compound & space group & theory & elastic stiffness c44 [GPa] & ν$_H$ & longitudinal sound speed in the polycrystalline material [km/s] & speed of sound (shear waves, polycrystal) [km/s] & elastic Debye temperature θ$_D$ [K] \\
\hline
InPtSi & F-43m, #216 & SG4 & 14.34 & 0.436 & 3.965 & 1.337 & 170.1 \\
ScAl4P5 & I-4 & SevenNet-l3i5 (machine-learned potential) & 40.14 & 0.340 & 7.279 & 3.585 & 427.7 \\